Calculated properties

Calculations on a (100)-oriented surface of Ca2AlNbO6 in Fm-3m, no. 225 with r²SCAN+rVV10 yield an ionisation potential from a semi-local functional of 5.50 eV and a χ (semilocal DFT) of 2.01 eV.
Calculations on the (001) surface of BaSeO4 in I41/a with r2SCAN yield an ionisation potential from a semi-local functional of 7.28 eV and a χ (semilocal DFT) of 2.58 eV.
Calculations on a (101)-oriented surface of alpha-bismuth orthotantalate with r2SCAN yield an ionisation potential from a semi-local functional of 6.01 eV and a χ (semilocal DFT) of 2.47 eV.
With r²SCAN+rVV10, we obtain for a (10-1)-oriented surface of K2CdSnO4 in P2/c, no. 13 an ionisation potential from a semi-local functional of 4.27 eV and a χ (semilocal DFT) of 1.93 eV.
With r²SCAN+rVV10, we obtain for a (100)-oriented surface of LuAP (lutetium orthoaluminate) (atoms: as cut) an ionisation potential from a semi-local functional of 8.08 eV and a χ (semilocal DFT) of 1.28 eV.
Calculations on the (001) surface of MgIn2O4 in P4122 (against: water) with r²SCAN+rVV10 (remark: about 0.4 eV more on a face of like energy) yield an ionisation potential from a semi-local functional of 6.45 eV and a χ (semilocal DFT) of 4.36 eV.
With r²SCAN+rVV10, we obtain for a (010)-oriented surface of ZnAlPSe in Pmn21, no. 31 an ionisation potential from a semi-local functional of 5.74 eV and a χ (semilocal DFT) of 3.38 eV.
Calculations on a (101)-oriented surface of LaAsTe in Pnma, no. 62 with r²SCAN+rVV10 yield an ionisation potential from a semi-local functional of 4.09 eV and a χ (semilocal DFT) of 3.86 eV.